r²SCAN predicts that a neutral missing Hf atom in SrHfZr₂N₄ in R3m (32-site supercell) has a mean outward displacement of first-shell atoms from the defect site of 0.179 Å and a maximum host-atom displacement Δr_max of 0.199 Å.
GGA-PBEsol predicts that neutral antisite S on the Cr sublattice in CuZnCr₄S₈ in I4̄m2 (28-site supercell) has a mean outward displacement of first-shell atoms from the defect site of 0.014 Å and a maximum host-atom displacement Δr_max of 0.045 Å.
r²SCAN predicts that a neutral missing Mg atom (site 2 of 4) in Mg₉In₂Sn in P4/mmm (24-site supercell) has a mean outward displacement of first-shell atoms from the defect site of -0.036 Å and a maximum host-atom displacement Δr_max of 0.103 Å.
r²SCAN predicts that a neutral missing Rh atom in Rh₄ZnGe₂ in P4/mmm (28-site supercell) has a mean outward displacement of first-shell atoms from the defect site of -0.031 Å and a maximum host-atom displacement Δr_max of 0.126 Å.
r²SCAN predicts that a neutral Cr vacancy in BaTl2Cr2O8 in R-3m (26-atom cell) has a mean outward displacement of first-shell atoms from the defect site of -0.564 Å and a maximum host-atom displacement Δr_max of 1.491 Å.
r²SCAN predicts that a neutral missing Al atom in Hf₂TaAlC₃ in R3m (28-site supercell) has a mean outward displacement of first-shell atoms from the defect site of 0.090 Å and a maximum host-atom displacement Δr_max of 0.130 Å.
r2SCAN+D3(BJ) gives neutral antisite Se on the Te sublattice (site 1 of 4) in Hf₃Zr₂Se₆Te₄ in P3m1 (45-site supercell) a mean outward displacement of first-shell atoms from the defect site of -0.064 Å and a maximum host-atom displacement Δr_max of 0.067 Å.
r²SCAN predicts that neutral antisite Cu on the Sn sublattice (3-fold site) in ZrCuSn in P31m (27-site supercell) has a mean outward displacement of first-shell atoms from the defect site of -0.146 Å and a maximum host-atom displacement Δr_max of 0.162 Å.
r²SCAN gives a neutral O vacancy (next to 2 Ru and 1 W) in RuWO5 in Amm2 (28-atom cell) a mean outward displacement of first-shell atoms from the defect site of -0.034 Å and a maximum host-atom displacement Δr_max of 0.123 Å.
r²SCAN predicts that a neutral missing In atom in cobalt indate in Fd3̄m (28-site supercell) has a mean outward displacement of first-shell atoms from the defect site of 0.188 Å and a maximum host-atom displacement Δr_max of 0.214 Å.
r²SCAN gives a neutral S vacancy in BeZn3S2Se2 in Cmm2 (32-atom cell) a mean outward displacement of first-shell atoms from the defect site of -0.197 Å and a maximum host-atom displacement Δr_max of 0.614 Å.
r²SCAN gives a neutral Al vacancy in Pt3AgCu2Al2 in Pmmm (32-atom cell) a mean outward displacement of first-shell atoms from the defect site of -0.020 Å and a maximum host-atom displacement Δr_max of 0.143 Å.
r²SCAN predicts that a neutral missing Pt atom in Sc₃PtC in Imma (30-site supercell) has a mean outward displacement of first-shell atoms from the defect site of 0.092 Å and a maximum host-atom displacement Δr_max of 0.147 Å.
r²SCAN predicts that a neutral Al vacancy (next to 8 Rh) in Rh3CuAl4 in Pmmm (32-atom cell) has a mean outward displacement of first-shell atoms from the defect site of 0.027 Å and a maximum host-atom displacement Δr_max of 0.071 Å.
r²SCAN predicts that a neutral missing Ru atom in Nb₆RuAu in Pm3̄ (32-site supercell) has a mean outward displacement of first-shell atoms from the defect site of 0.006 Å and a maximum host-atom displacement Δr_max of 0.026 Å.
GGA-PBEsol predicts that a neutral missing Ge atom (site 2 of 4) in Sn₃Ge₂Si₂ in P1 (28-site supercell) (remark: doubtful: a label or description may not fit the structure that was computed) has a mean outward displacement of first-shell atoms from the defect site of -0.545 Å.
r²SCAN predicts that neutral antisite Ni on the Au sublattice in Mg₂NiAu₄ in I4/mmm (28-site supercell) has a mean outward displacement of first-shell atoms from the defect site of -0.073 Å and a maximum host-atom displacement Δr_max of 0.099 Å.
r²SCAN gives a neutral Nb vacancy (site 3 of 3) in Nb3V2C2N3 in P3m1 (40-atom cell) a mean outward displacement of first-shell atoms from the defect site of 0.099 Å and a maximum host-atom displacement Δr_max of 0.135 Å.
r²SCAN gives neutral antisite Zn on the Cd sublattice (site 2 of 2) in ordered Cd₀.₅Zn₀.₅S in Pmm2 (24-site supercell) a mean outward displacement of first-shell atoms from the defect site of -0.162 Å and a maximum host-atom displacement Δr_max of 0.173 Å.
r²SCAN predicts that neutral antisite Rh on the Co sublattice in RhCoAl₂ in Fm3̄m (32-site supercell) has a mean outward displacement of first-shell atoms from the defect site of 0.033 Å and a maximum host-atom displacement Δr_max of 0.033 Å.
r²SCAN gives a neutral missing Ca atom in Sr₂CaP₄ in Cc (28-site supercell) a mean outward displacement of first-shell atoms from the defect site of 0.053 Å and a maximum host-atom displacement Δr_max of 0.157 Å.
r²SCAN predicts that a neutral missing Mg atom (next to 2 Ag, 5 La, 4 Mg and 1 Pt) in Mg₄La₂PtAg in Amm2 (32-site supercell) has a mean outward displacement of first-shell atoms from the defect site of -0.011 Å and a maximum host-atom displacement Δr_max of 0.132 Å.
r²SCAN predicts that neutral antisite Nb on the Zr sublattice in ZrTiNbN₃ in C2/c (36-site supercell) has a mean outward displacement of first-shell atoms from the defect site of -0.004 Å and a maximum host-atom displacement Δr_max of 0.067 Å.
r2SCAN+rVV10 predicts that a neutral Re-on-Se antisite (site 2 of 4) in Nb2MoReSe8 in Pmm2 (24-atom cell) has a mean outward displacement of first-shell atoms from the defect site of -0.061 Å and a maximum host-atom displacement Δr_max of 0.095 Å.